At the DFT (r2SCAN) level, the Ta_Si defect in zinc-blende GeSi shows a distance between Ta and its nearest neighbor Ge in the 0 charge state of 2.51 Å, a Ta off-site displacement, q = 0 of 0.15 Å, a distance between Ta and its nearest neighbor Ge in the -1 charge state of 2.49 Å and a Ta off-site displacement, q = -1 of 0.05 Å.